Computed values

wurtzite GaN (P63mc), In on Ga's site next to Li on Ga's site, charge 0, spin 1, about C1 symmetry, nucleus: Ga with 4 N at 1.92 to 1.95 Å, 1.95 Å from the atom with the most spin
functional: PBEsol on HSE06 geometries
C_Q(⁶⁹Ga): 9.44 MHz
site spin magnetisation (Voronoi-cell integration): -0.001 electrons

β-Ga2O3 (C2/m, no. 12), Ti replacing Ga adjacent to Si replacing Ga (TiGa–SiGa), charge +1, spin 1/2, on the Ga site with 4 O at a mean 1.84 Å and the Ga site with 6 O at a mean 2.00 Å, about Cs symmetry, nucleus: Ga with 4 O at 1.83 to 1.87 Å, 3.46 Å from the atom with the most spin, mean of 2 alike
functional: r²SCAN on HSE06 geometries
C_Q(⁶⁹Ga): 13.9 MHz
site spin magnetisation (Voronoi-cell integration): 0.000 electrons